Sb2WZr6 (space group P-62m, #189) / PBEsol / ρ: 8.40 g/cc / density of states at the Fermi energy: 0.65 per eV per atom
BaIn2La (space group I4/mmm, #139) / r2SCAN / ρ: 6.34 g/cc / E_hull (compound itself excluded from the hull): 43 meV per atom / energy of cohesion: 3.26 eV/atom / density of states at the Fermi energy: 0.47 per eV per atom
F31Hf6Na7 (space group R-3, #148) / r2SCAN / ρ: 5.96 g/cc / E_hull (compound itself excluded from the hull): -11 meV per atom / energy of cohesion: 5.45 eV/atom
BaAu2S8O28 (space group P-1) / r2SCAN+rVV10 / ρ: 3.61 g/cc / E_hull (compound itself excluded from the hull): 7 meV per atom / energy of cohesion: 4.22 eV/atom
AlCsO8Se2 (space group P-3, #147) / r2SCAN / ρ: 3.86 g/cc / E_hull (compound itself excluded from the hull): -48 meV per atom / energy of cohesion: 4.18 eV/atom
Au2CuNbS4 (space group P-42m, #111) / r2SCAN / ρ: 5.88 g/cc / energy of cohesion: 4.14 eV/atom
1T-MoS2 (space group P-3m1, #164) / PBEsol / ρ: 5.08 g/cc / density of states at the Fermi energy: 0.41 per eV per atom; vs observed: MoS2 (molybdenite, P63/mmc): density 4.998 g/cm³ (299 K)
Ag3Cs2I7 (space group Pm, #6) / r2SCAN+rVV10 / ρ: 5.11 g/cc / E_hull (compound itself excluded from the hull): 41 meV per atom / energy of cohesion: 2.49 eV/atom
MgIn2Se4 (space group R-3m) / r2SCAN+rVV10 / ρ: 4.98 g/cc / E_hull (compound itself excluded from the hull): -11 meV per atom / energy of cohesion: 3.47 eV/atom
MgPtSi (space group Pnma) / r2SCAN / ρ: 8.56 g/cc / E_hull (compound itself excluded from the hull): 2 meV per atom / energy of cohesion: 4.79 eV/atom / density of states at the Fermi energy: 0.27 per eV per atom
Pb(HCO2)2 (space group P2_12_12, #18) / r2SCAN / ρ: 4.18 g/cc / E_hull (compound itself excluded from the hull): 146 meV per atom / energy of cohesion: 4.82 eV/atom
Au3Cd5 (space group I4/mcm) / r2SCAN+rVV10 / ρ: 12.36 g/cc / E_hull (compound itself excluded from the hull): -19 meV per atom / energy of cohesion: 2.47 eV/atom / density of states at the Fermi energy: 0.14 per eV per atom